Q: What does r²SCAN ΔSCF on r²SCAN+rVV10 geometries give for a W atom (in Cl3HSW; bonded to 3 Cl and S, and to O of the surface) of the adsorbed product of the step O-WCl4* + H2S → O-WCl3(SH)* + HCl (earlier: WCl5 binds at O-H and loses Cl as HCl) on (101)-oriented α-cristobalite SiO2 with a single-silanol surface concentration of 4.9 × 10¹⁴ cm⁻² (adsorbate coverage of 0.61 per nm²) (remark: its lab check passed, but had no case like this; its calibration, in a metal, may not carry over; the product may have lower forms; about the mean of a spin-split line; less sure for a transition metal in a compound)?
A: The BE(W 4f7/2) relative to E_vac of the surface prior to adsorption (single-line experimental calibration) is 41.16 eV.

Task: estimate the optB88-vdW//rev-vdW-DF2 result for the loss of one H atom from adsorbed Mo(CH2CHCH2)4 to the Mo(110) surface, leaving Mo(CH2CHCH2)3(CH2CHCH)* and H*, at a NH precoverage of 9.1 per nm² (cell cross-section 1.75 nm^2) (remark: the same calculation in rev-vdW-DF2 missed its lab check on clean surfaces' barriers; the layer rearranges into a higher form than its reference, and a lower one may exist; the layer has a lower arrangement that the search missed; a lower path may have been missed).
Answer: activation energy (Ea) relative to the adsorbed reactant state 1.00 eV

Task: estimate the rev-vdW-DF2 result for the band of the rock of CH3 bonded to Si (mixed with the antisymmetric Si-C stretch of CH3 bonded to Si; the lower in wavenumber of 2 such; 2 modes per cell) at the reacting site after the step SiMe3(NMe2) → SiMe3* + NMe2* on bare hexagonal La2O3(0001) (1.2 nm² cell) (remark: such values missed their lab check in r2SCAN+rVV10; the product may have lower forms).
Answer: intensity-weighted ⟨ν̃_harm⟩ 736 cm⁻¹

Task: estimate the rev-vdW-DF2//r²SCAN+rVV10 result for the etch step (*C)2CH2 → the surface without it + CH2(g) (CH2 leaving; once the site has reacted with 1 H2) on fully H-terminated diamond(111) (1 ML, one H per top-layer C) (supercell cross-section 0.88 nm²) (remark: not checked against measurements; the path was followed in a higher electronic state).
Answer: reaction energy to the adsorbed products, before desorption 3.88 eV

Q: What does binary-encounter-Bethe (BEB) theory on G0W0 levels//ωB97X-D3(BJ) give for gaseous InH(OMe)2 (name: hydridodimethoxoindium) (remark: this method missed its lab check)?
A: The maximum total electron-impact ionization cross section is 14.6 Å².

Task: estimate the r²SCAN+rVV10 result for a substrate-free HfO2 film 5 cation layers thick, cut parallel to the (211) plane of the antipolar Pbca crystal (hkl in the 10.0 × 5.2 × 5.0 Å cell setting, 3 HF/89 Å² adsorbed on each face) (remark: not checked against measurements).
Answer: mean QTAIM charge of the cations in cation plane 1 from the surface (top and bottom averaged) 2.67 e, mean QTAIM charge of the cations in cation plane 2 from the surface (top and bottom averaged) 2.66 e and mean QTAIM charge of the cations in cation plane 3 from the surface (top and bottom averaged) 2.66 e

Q: What does DFT-HSE06 give for a gallium dangling bond back-bonded to three N atoms with an S atom added, near the interface of SiO2 on the polar faces of GaN (distance from interface 1 0.7 Å, within GaN, (0001) Ga-face in contact with SiO2) (remark: one site in one model; one charge is only metastable; a lower structure may be missing; the passivant also bonds to other atoms; the passivant doesn't stay bonded at the defect; the defect moves or rebonds away from this site; its rebonding leaves an atom further out short of a bond; its depth differs with its charge; this method missed its lab check)?
A: The Et − Ev (+5/+1), GaN is -0.15 eV.

Q: What does finite-field PBEsol give for those unreacted Si-H bonds that were held in place (9 per cell) around the step Si2H5* → SiH* + SiH4(g) (at two bonded surface atoms (Si-Si2H5 and Si-H)) on otherwise hydrogen-terminated Si(110) surface (supercell cross-section 1.3 nm²) (remark: not checked against measurements; the product may have lower forms; each bond is taken as a local mode)?
A: The summed IR stretch intensity (after the step, E ⊥ surface) is 49 km/mol.

Q: What does LAK on r²SCAN geometries give for Zn2SnO4 (P4122) with Si on 25% of the Sn sites (3.1×10²¹ cm⁻³) (periodic array of neutral dopants, at the undoped r2SCAN lattice, no spin-orbit coupling) (remark: not checked against measurements)?
A: The doped-to-undoped conduction band velocity ratio at the filling level for one electron per dopant, corrected for supercell band folding is 0.99, the spectral weight of the unfolded conduction band at the hypothetical EF for n = N_dopant is 92 %, the silicon admixture in the conduction band at the level reached if each dopant gave one electron is 1.4 % and the wavefunction weight of the undoped conduction band on the replaced atom, at the nominal Fermi level for one electron per impurity atom is 5.7 %.

Q: What does transition-state theory on rev-vdW-DF2//r²SCAN+rVV10 give for the etch step (*N)2(*NH)SiF + HF(g) + NH3(g) → (*N)(*NH)SiF2 + *NH + NH3(g) (HF breaking the Si-N back bond (to *N), with NH3 as the proton's relay) on (0001) surface of β-Si3N4 terminated by F (6.0 nm⁻²) and NH (6.0 nm⁻²) (supercell cross-section 1.50 nm²) (remark: r2SCAN+rVV10 missed its lab check on barriers)?
A: The log10 of the rate constant in s⁻¹ for reaction from the adsorbed state at 25 °C is -8.1, the log10 of the rate constant in s⁻¹ for reaction from the adsorbed state at 250 °C is 0.4 and the log10 of the rate constant in s⁻¹ for reaction from the adsorbed state at 600 °C is 5.0.

Q: What does r²SCAN with semicore states give for an O atom (bonded to 1 In, 1 Ga and 2 Zn at 1.88 to 2.41 Å) in amorphous indium gallium zinc oxide with an atomic ratio of In:Ga:Zn = 2:1:3 (quenched sample no. 6, free of defects) (remark: such values missed their lab check; a learned potential made the glass)?
A: The ¹⁷O quadrupole coupling constant (C_Q) is -2.63 MHz.

Task: estimate the RPBE result for Zn at the Σ5 (001) twist GB in fcc Ir (0.74 nm² per solute atom) (remark: only its sign in r2SCAN was checked against measurements).
Answer: Rice-Wang change in cleavage work per impurity atom (negative when embrittling), impurity at its minimum-energy site on either cleaved surface -0.83 eV

Task: estimate the DFT-r2SCAN result for O_i near the interfaces of Hf0.5Zr0.5O2 with a SiO2 interlayer on Si(001) (0.6 Å into the Si from interface 1, the upper (001) face of Si against SiO2, bonded to 2 Si at charge 0, Fermi level at the VBM of Si, against O2 molecules) (remark: one site in one model; the defect moves or rebonds away from this site; not converged with the cell's size; not checked against measurements).
Answer: ΔHf (q = 0) -4.57 eV

Q: What does HSE06 on r²SCAN geometries give for heavily doped ZnSe (F-43m) with 3.12% substitution of Zn by Al ([Al] = 6.9×10²⁰ cm⁻³) (regularly spaced neutral dopants, constrained to the pristine r2SCAN cell, no SO coupling) (remark: this method missed its lab check)?
A: The calculated ΔEg on doping (host-like band edges) is -0.063 eV.

Task: estimate the DFT-PBEsol result for Ge migration along the Ti-terminated Cu(111)/TiN(111) coincidence interface (4:3 coincidence cell, rotation angle 30°, TiN strained by -2.4% and -2.4%) (remark: the same calculation in r2SCAN missed its lab check; an idealized interface).
Answer: Q along [-101] (formation + migration) 1.53 eV and Q along [1-21] (formation + migration) 1.53 eV

Task: estimate the DFT-PBEsol result for polar orthorhombic (Pca21) HfO2 with Mg on 6.25% of the cation sites and Nb on 12.5% of the cation sites (fully relaxed, one Hf26Nb4Mg2O64 SQS, uniform shift-across (SA) switching path through Pbcm, O passing through the cation planes) (remark: the same calculation in r2SCAN+rVV10 missed its lab check; real films switch at far lower fields).
Answer: Ec (intrinsic, max. path slope, forward) 17.0 MV/cm and intrinsic coercive field from the maximum slope of the switching path, backward 18.2 MV/cm

Task: estimate the PBE0-D3(BJ)/SMD//B3LYP-D4 result for OH⁻-driven cleavage of the Ge-O linkage of GeH3-OH in water (microsolvated by 3 extra waters, 1 mol/L etchant, associative route) (remark: this method missed its lab check).
Answer: G(reactant complex) − G(separated reactants) at 25 °C 10.3 kJ/mol, G(TS1) − G(separated reactants) for Ge–O bond formation with H transfer at 25 °C 38.4 kJ/mol, free energy of the adduct intermediate relative to the isolated reactants at 25 °C 33.4 kJ/mol, relative Gibbs energy of TS2 (Ge-O cleavage and H transfer, 25 °C, separated reactants = 0) 38.5 kJ/mol and Gibbs free energy of the product complex relative to the separated reactants at 25 °C 8.9 kJ/mol

Task: estimate the G0W0@ωB97X-D3(BJ)//ωB97X-D3(BJ) result for gaseous ZnEt2(PMe3) (name: diethyl(trimethylphosphine)zinc).
Answer: BE of occupied level 1 (levels counted from the highest, degeneracies grouped) 7.9 eV

Q: What does transition-state theory with Eckart tunneling on PW6B95-D3(BJ)//ωB97X-D3(BJ) give for the gas-phase reaction of cobalt acetylacetonate, Co(acac)2, with OH to form Co(CH3C(O)CHC(CH2)O)(acac) and H2O (acac: acetylacetonate) (remark: not checked against measurements)?
A: The common logarithm of the high-pressure limiting rate coefficient in cm³ molecule⁻¹ s⁻¹ at 100 °C is -11.4, the common logarithm of the high-pressure limiting rate coefficient in cm³ molecule⁻¹ s⁻¹ at 200 °C is -11.7, the common logarithm of the high-pressure limiting rate coefficient in cm³ molecule⁻¹ s⁻¹ at 300 °C is -11.8 and the common logarithm of the high-pressure limiting rate coefficient in cm³ molecule⁻¹ s⁻¹ at 400 °C is -11.9.

Task: estimate the PBEsol on rescaled r²SCAN geometries result for an extra N atom in amorphous Ti35Si22N43 (mean over cells, without zero-point energy) (remark: not checked against measurements; exchange with the host's own atoms wasn't searched, and may be easier; for H in metallic glasses such barriers are mostly above the measured ones; a learned potential made the glass).
Answer: overall activation barrier per atom for permeation from N2 in the gas phase 0.29 eV

Q: What does ωB97X-D3(BJ) give for gaseous Ru(dmpd)I (dmpd: 2,4-dimethylpentadienyl)?
A: The magnitude of the dipole moment is 5.33 D.

Task: estimate the transition-state theory with Eckart tunneling on PW6B95-D3(BJ)//ωB97X-D3(BJ) result for the gas-phase silylation Mo(N(CH3)2)4 + SiH2Cl2 → Mo(N(CH3)2)3(SiHCl2) + HN(CH3)2 (remark: not checked against measurements; part of the path wasn't followed, so the barrier may be higher).
Answer: common logarithm of the high-pressure limiting rate coefficient in cm³ molecule⁻¹ s⁻¹ at 100 °C -27.4, common logarithm of the high-pressure limiting rate coefficient in cm³ molecule⁻¹ s⁻¹ at 200 °C -24.8, common logarithm of the high-pressure limiting rate coefficient in cm³ molecule⁻¹ s⁻¹ at 300 °C -23.0 and common logarithm of the high-pressure limiting rate coefficient in cm³ molecule⁻¹ s⁻¹ at 400 °C -21.8

Task: estimate the DFT-HSE06 result for oxygen vacancy near the HfSiO4/Si(001) interface (depth 4.4 Å in the amorphous HfSiO4 from interface 2, the bottom (001) face of Si against HfSiO4, site with 1 Hf + 2 Si neighbours) (remark: one site in one model).
Answer: net spin moment of the cell at charge 0 0.00 μB and smallest Si-Hf spacing across the vacancy for defect charge 0 2.79 Å

Task: estimate the LAK on r²SCAN geometries result for an O atom (bonded to 3 Ga; 2.60 Å from the defect) at an O vacancy holding one H (charge -1; as H on metal; the missing O was bonded to 3 Ga; nearest metals Ga at 1.4 Å, Ga at 1.9 Å, Ga at 2.0 Å, Ga at 3.2 Å and Ga at 3.5 Å) in amorphous ternary oxide containing indium and gallium in a mole ratio of 1 to 5 (remark: such values missed their lab check; a learned potential made the glass; metals trap two of the electrons, and in HSE06 such forms are almost never as stable as charge +1).
Answer: ¹⁷O quadrupole coupling constant (C_Q) 3.89 MHz